DFT results

NiSbSe4 in C2/m was studied in rVV10, where its avg. NN distance at the Ni site (6 neighbors) equals 2.480 Å.

FeNi2S4 (iron nickel sulfide) in C2/m was studied in DFT (PBEsol), where its avg. NN distance at the Ni site (6 neighbors) equals 2.304 Å.